DFT results

- amorphous indium gallium oxide with an atomic In:Ga ratio of 1:5, Ga atom (bonded to 5 O; 3.67 Å from the defect) at an O vacancy (charge 0; the missing O was bonded to 3 Ga; nearest metals Ga at 1.5 Å, Ga at 2.0 Å, Ga at 2.1 Å, In at 3.5 Å and Ga at 3.7 Å): r2SCAN (remark: not checked against measurements; a learned potential made the glass; with the core hole its sign may differ) initial-state Ga 1s binding-energy shift (relative to its element's mean in the defect-free film) -0.36 eV, initial-state Ga 1s binding-energy shift (relative to the same atom without the defect) -0.04 eV
- HfN (hafnium mononitride) [Fm-3m], in shear on (111) along [11-2], other stresses relaxed: r2SCAN (remark: past the first instability in r2SCAN) stiffness of the softest long-wavelength acoustic wave (at 28% shear strain) 16.0 GPa, stiffness of the softest long-wavelength acoustic wave (at 31.5% shear strain) 2.5 GPa, stiffness of the softest long-wavelength acoustic wave (at 35% shear strain) -10.4 GPa
- a Si dangling bond (backed by two N and one O) near the interface of Si2N2O on Si(001), 3.4 Å into the amorphous Si2N2O from interface 2, total charge 0, reaction: Si• + H2 → Si-H + H: r²SCAN+rVV10 (remark: one path at one site in one model; not checked against measurements) reaction energy from separated reactants to separated products 0.96 eV
- amorphous In-Ga-Zn oxide (In:Ga:Zn = 5:1:3), O atom (bonded to 2 In, 1 Ga and 1 Zn; 3.68 Å from the defect) at interstitial H (charge +1; as a hydroxyl; nearest metals Zn at 2.4 Å, Ga at 2.4 Å, In at 2.4 Å, In at 2.5 Å and Zn at 2.6 Å): LAK on r²SCAN geometries (remark: such values missed their lab check; a learned potential made the glass) quadrupole coupling C_Q of ¹⁷O 2.14 MHz
- threefold-coordinated Si with two C and one O neighbours near the SiO2/3C-SiC(001) interface, 0.8 Å into the 3C-SiC from interface 1, total charge +1, reaction: Si-H + H on an anion → bare Si + H2: HISS (remark: one path at one site in one model; the same calculation in HSE06 missed its lab check) reaction energy (final less initial state) 0.38 eV
- non-crystalline In–Ga–Zn oxide with [In]:[Ga]:[Zn] = 2:1:2, In atom (bonded to 5 O; 3.91 Å from the defect) at an O vacancy holding one H (charge -1; as H on metal; the missing O was bonded to 3 In and 1 Ga; nearest metals Ga at 1.8 Å, In at 2.2 Å, In at 2.4 Å, In at 2.5 Å and Ga at 3.4 Å): r2SCAN (remark: not checked against measurements; a learned potential made the glass; it may ionize in a larger cell; metals trap two of the electrons, and in HSE06 such forms are almost never as stable as charge +1; without the cell's charged background, about 0.2 eV higher per unit of positive charge; with the core hole its sign may differ) initial-state In 1s binding-energy shift (relative to its element's mean in the defect-free film) -0.31 eV, initial-state In 1s binding-energy shift (relative to the same atom without the defect) -0.29 eV
- CHCCCO* → CHCC* + CO* on Ir(100): r²SCAN+rVV10//rev-vdW-DF2 (remark: the same calculation in rev-vdW-DF2 missed its lab check) activation barrier from the adsorbed reactant 0.45 eV
- wurtzite-structure AlN containing 16.7 at.% magnesium and 16.7 at.% titanium relative to total cations, (0001) film at +3% biaxial strain, one quasi-random Al32Mg8Ti8N48 cell: LDA (remark: the same calculation in HSE06 missed its lab check) calculated band gap (counting any defect levels) 1.4 eV
- H-terminated Ge(111) (one H per surface Ge atom), etch step (*Ge)GeBr3 + H2O(g) → *GeH + GeBr3(OH)(g) (H2O breaking the last Ge-Ge back bond), 1.25 nm² cell: HSE06-D3(BJ)//r²SCAN+rVV10 (remark: its k-points omit Γ, so the gap may be too wide) calculated gap of the thin slab with its surface states (before the step) 1.82 eV, highest occupied level of the slab (before the step, relative to vacuum) -5.46 eV, lowest unoccupied level of the slab (before the step, relative to vacuum) -3.64 eV, calculated gap of the thin slab with its surface states (after the step, with any gaseous product gone) 1.82 eV, highest occupied level of the slab (after the step, with any gaseous product gone, relative to vacuum) -4.87 eV, lowest unoccupied level of the slab (after the step, with any gaseous product gone, relative to vacuum) -3.05 eV
- [WO(C6H4O2)(C6H5O2)(OH)](aq) + C6H6O2(aq) = [WO(C6H4O2)(C6H5O2)2](aq) + H2O, ligand, in any protonation state: catecholate: r²SCAN-D4/SMD//B3LYP-D4 with 12 explicit outer waters (remark: not checked against measurements, and ωB97M-V/SMD's mean absolute error on binding constants is 2.5 log units) log10 of the equilibrium constant at 25 °C -4.9
- Si_Ga centre near the interface of Al2O3-capped GaN(0001), 3.5 Å into the GaN from interface 1, the Ga face, (0001), of GaN against Al2O3: r2SCAN (remark: one site in one model; shallow levels aren't counted) stable charge across the gap of GaN 1 e
- aqueous-phase scission of the molybdenum–oxygen bond in MoO2(OH)-OMoO2OH (a molecular model for MoO3) by the OH⁻ ion, 1 further explicit water, etchant at 1 mol/L, hydrolysis: ωB97M-V/SMD//B3LYP-D4 (remark: this method missed its lab check; includes the metal's uptake of water; the metal may hold too few waters; with so few waters the separated reactants lie too high, so the etchant seems too reactive; forms with a further bridge, which can be much lower, were left out) Gibbs energy of the reactant complex relative to the separated reactants (25 °C) -103.7 kJ/mol, Gibbs energy of the transition state relative to the separated reactants (Mo-O breaks, 25 °C) -92.2 kJ/mol, Gibbs energy of the product complex relative to the separated reactants (25 °C) -99.8 kJ/mol
- reaction Ni(tmeda)Cl2* → Ni(CH3N(CH2)CH2CH2N(CH3)CH3)Cl2* + H* on Ni/Si-terminated NiSi(111) precovered with 2.6 H per nm², 1.54 nm² cell, tmeda: tetramethylethylenediamine: harmonic transition-state theory on rev-vdW-DF2 (remark: this method missed its lab check on clean surfaces' barriers; only an estimate, as no saddle converged; may be too fast, as any rise to the separated fragments isn't counted) log10 of the reaction probability per collision from the gas (300 °C, if the layer doesn't block it) -6.7
- threefold-coordinated Ge atom with one dangling bond and three Ge neighbours, near the interface between GeO2 and Ge(001), 1.5 Å into the Ge from interface 2, total charge 0, reaction: Ge-H → H in one of that atom's back bonds: r²SCAN + harmonic transition-state theory (remark: one path at one site in one model; only H's modes are counted, with one too many at the saddle; no tunnelling; not checked against measurements) kinetic isotope effect on the forward rate, hydrogen over deuterium (at 125 °C) 1.3, kinetic isotope effect on the forward rate, hydrogen over deuterium (at 400 °C) 1.1, kinetic isotope effect on the reverse rate, hydrogen over deuterium (at 125 °C) 1.0, kinetic isotope effect on the reverse rate, hydrogen over deuterium (at 400 °C) 1.0
- Ag self-diffusion in bulk fcc Ag: r2SCAN (remark: this method missed its lab check) migration barrier of the Ag vacancy 0.61 eV, migration barrier of the Ag self-interstitial 0.07 eV
- surface reaction SiH3Cl* → SiH3* + Cl* on silicon-terminated tetragonal MoSi2(112) precovered with 1.8 C6H6/nm², 1.65 nm² cell: rev-vdW-DF2 (remark: this method missed its lab check on clean surfaces' barriers; an adsorbed state may be short-lived) reverse activation barrier from the separately adsorbed products 1.46 eV
- amorphous indium zinc oxide with an atomic In:Zn ratio of 1:5, In atom (bonded to 5 O and 1 H; to 6 O without the defect; 2.08 Å from the defect) at an O vacancy holding one H (charge -1; as H on metal; the missing O was bonded to 2 In and 2 Zn; nearest metals Zn at 1.8 Å, In at 2.3 Å, In at 2.4 Å, Zn at 2.7 Å and Zn at 3.6 Å): LAK on r²SCAN geometries (remark: such values missed their lab check, which had only other elements; a learned potential made the glass; it may ionize in a larger cell; metals trap two of the electrons, and in HSE06 such forms are almost never as stable as charge +1) quadrupole coupling C_Q of ¹¹⁵In -333 MHz
- amorphous indium zinc oxide with an atomic In:Zn ratio of 1:3, O atom (bonded to 1 In and 3 Zn; 2.91 Å from the defect) (the lower in coupling of 2 such) at an O vacancy holding two H (charge 0; as two H on metals; the missing O was bonded to 4 Zn; nearest metals Zn at 1.7 Å, Zn at 2.0 Å, Zn at 2.5 Å, Zn at 3.1 Å and Zn at 3.4 Å): r2SCAN (remark: such values missed their lab check; a learned potential made the glass; includes a lasting rearrangement of the glass) quadrupole coupling C_Q of ¹⁷O 1.12 MHz, field-gradient asymmetry η 0.48
- hexagonal lanthana [P-3m1], manganese substitutional on lanthanum (Mn_{La}), charge 0, spin 2, about C1 symmetry, nucleus: La with 7 O at 2.35 to 2.73 Å, 3.38 Å from the atom with the most spin, mean of 2 alike: DD-PBE0 on HSE06 geometries net spin on the atom (in its Voronoi cell) 0.002 electrons
- Mn transport along the (10-12)/[1-210] symmetric tilt grain boundary in hexagonal close-packed Ru: r2SCAN (remark: this method missed its lab check) migration barrier of the pair of substitutional Mn and a vacancy on Ru sites (along [1-210]) 2.24 eV, migration barrier of the pair of substitutional Mn and a vacancy on Ru sites (along [10-1-1]) 2.61 eV, migration barrier of the Mn interstitial or interstitialcy (along [1-210]) 0.68 eV
- hexagonal gallium(III) nitride, fluorine–manganese complex (F_{N}–Mn_{Ga}), net spin 4 μB at charge 0 and 5 μB at charge -1: DD-r²SCAN (remark: one charge is never the lowest (negative U); may be a broken-symmetry spin state; it has rearranged away from the named sites) transition level above valence band (0/-1) 3.19 eV, transition level below conduction band (0/-1) 0.50 eV
- V_As defect in the interface region of HfO2 on GaAs(110), 7.1 Å into the GaAs from interface 1, the upper (110) face of GaAs against HfO2, at a site bonded to 4 Ga: TASK (remark: one site in one model; shallow levels aren't counted; the defect moves or rebonds away from this site) stable charge with the Fermi level at the VBM of GaAs 1 e, stable charge with the Fermi level at the CBM of GaAs -3 e
- isolated Cu adatom on Al(111) whose top layer contains Zr at a fraction of 1/4: r²SCAN+rVV10 (remark: this method missed its lab check on metal adatoms; the added element's arrangement is assumed; one such structure, met by chance) adsorption energy from the free atom, once it has entered or rearranged the surface -3.888 eV
- orthorhombic (Pca2_1) Hf0.5Zr0.5O2(111) ferroelectric capacitor with Ru(0001) electrodes at zero bias, 6 cation planes thick, ordered alloy, hcp Ru strained to fit the film, abrupt single-domain model, polarization counted from cubic fluorite, with Mg in place of all the outermost cations and 1 O removed for each outermost cation at its top interface, polarized away from the top interface, at the interface that the polarization points away from: r²SCAN+rVV10 (remark: not checked against measurements; the film reconstructed here) areal density of contacts from the film's O to the electrode's Ru 8.8 per nm², shortest length of contacts from the film's O to the electrode's Ru 2.17 Å, mean length of contacts from the film's O to the electrode's Ru 2.20 Å, areal density of contacts from the film's Mg to the electrode's Ru 19.9 per nm², shortest length of contacts from the film's Mg to the electrode's Ru 2.72 Å, mean length of contacts from the film's Mg to the electrode's Ru 3.00 Å
- amorphous GaF3 model, reaction Ga(NH3)* + 3 F* → Ga vacancy + GaF3(NH3)(g) at a top Ga atom (originally bonded to 5 F), 1.39 nm² cell: RPBE//r²SCAN+rVV10 (remark: not checked against measurements; one site of one small amorphous model) desorption energy of the etch product 1.12 eV
- H interstitial in amorphous In-Zn-O (In:Zn = 2:1), 168-atom sample no. 7: DD-PBE0 + transition-state theory with r²SCAN prefactors (remark: a learned potential made the glass; the activation energy is too high, to judge by measurements) log10 of the diffusivity's Arrhenius prefactor in cm²/s (charge +1, 100 to 400 °C) -1.6
- the gas-phase ligand exchange WBr5 + BCl3 → WBr4Cl + BBrCl2: PBE0-D3(BJ)//ωB97X-D3(BJ) (remark: not checked against measurements; strong spin-orbit coupling is left out) transition-state enthalpy at 298 K (relative to the separated reactants, doublet path, step 2 of 2) 12.1 kJ/mol
- cubic gallium(III) arsenide, rhodium substitutional on gallium (Rh_{Ga}), charge +2, atom: As with 1 Rh at 2.37 Å and 3 Ga at 2.52 Å, 2.4 Å from the defect: HSE06 ΔSCF on r²SCAN geometries (remark: such values missed their lab check; one k-point can split like atoms by about 0.3 eV; less sure, as charge may have moved towards the hole) core-level As 3d binding-energy shift (relative to the perfect crystal) 0.75 eV
- the reaction (Cp)* → CHCHCHCHCH* on Al-terminated NiAl(100): optB88-vdW//rev-vdW-DF2 (remark: the same calculation in rev-vdW-DF2 missed its lab check) activation barrier from the adsorbed reactant 1.55 eV
- CCHCHCO* → CHCHC* + CO* on Pt(111): RPBE//rev-vdW-DF2 (remark: not checked against measurements) reaction energy (each species adsorbed separately) -0.19 eV
- BN [F-43m], Mg on B's site, charge -1: r²SCAN + T-matrix (remark: not checked against measurements; the defect's scattering is probably a little low; a charged defect's resonance can depend on the cell's size) lowest resonant phonon-scattering frequency (sharp or broad, from the scattering phase shifts) 9.6 THz
- HfO2(001) (monoclinic, fluorinated, bridging F: 7.6 nm⁻²), C atom (bonded to H, O and 2 C) of intact adsorbed iPrOH, coverage 0.95 per nm²: r²SCAN+rVV10 (remark: one of several forms of this termination; the surface is metastable, as it has a lower form) bond length C-H 1.09 Å, bond length C-O 1.47 Å, bond length C-C 1.51 Å, height above the adsorbate-free surface's top heavy atom 1.9 Å